Calculated properties

Formula & Space group & Case & Theory & Result \\
\hline
Sc$_{2}$Co$_{2}$Si(100) & Immm & 5.6 Å film & HSE06 & work function 3.6 eV \\
K$_{2}$AgNiBr$_{6}$ & R$\bar{3}$ & - & mBEEF & magnetic moment 0.1 μB per atom \\